DFT results

With r2SCAN meta-GGA, we obtain for GaAl₂In₂Sb₄As (space group Imm2, orthorhombic) an electron effective mass of 0.05 m_e.

With r2SCAN meta-GGA, we obtain for AlGa₂YAs₄ (space group I4̄2m, tetragonal) an electron effective mass of 0.13 m_e.

With GAM, we obtain for HfAg₃KSe₄ (space group P4̄3m, cubic) an electron effective mass of 0.29 m_e.

Calculations on W₂SrBaO₈ (space group I4̄, tetragonal) with r2SCAN meta-GGA (remark: doubtful) yield an electron effective mass of 1.99 m_e.

Calculations on Na3LiCl3Br (space group P4/mmm) with DFT (PBEsol) yield an electron effective mass of 0.38 m_e.

With DFT-LDA, we obtain for Pb₆SiO₈ (space group F4̄3m, cubic) an electron effective mass of 0.41 m_e.

With DFT-LDA, we obtain for K₂NaBr₃ (space group I4/mmm, tetragonal) an electron effective mass of 0.35 m_e.

With HSE06 hybrid DFT, we obtain for Al₃InP₃Sb (space group P3m1, trigonal) (remark: doubtful) an electron effective mass of 0.21 m_e.

Calculations on Al₂MgGeN₄ (space group I4̄, tetragonal) with HLE17 yield an electron effective mass of 0.30 m_e.

Calculations on Si2AsN3 (space group P21) with r2SCAN meta-GGA (remark: doubtful) yield an electron effective mass of 0.72 m_e.

With DFT (PBEsol), we obtain for CsRb3Pd2Te4 (space group C2) (remark: doubtful) an electron effective mass of 0.47 m_e.

With DFT (PBEsol), we obtain for Zn2SiO4 (space group I-42m) an electron effective mass of 0.35 m_e.

With SOGGA11, we obtain for GaAlLi₂Se₄ (space group I4̄, tetragonal) an electron effective mass of 0.82 m_e.

With r2SCAN meta-GGA, we obtain for AlGa₂InSb₄ (space group P3m1, trigonal) (remark: doubtful: the gap is so narrow that the bands may be inverted) an electron effective mass of 0.05 m_e.

Calculations on SnSc₂MgN₄ (space group I4̄2m, tetragonal) with HSE06 hybrid DFT yield an electron effective mass of 0.34 m_e.

Calculations on Al₃P₂As (space group Imm2, orthorhombic) with DFT (PBEsol) (remark: doubtful) yield an electron effective mass of 0.31 m_e.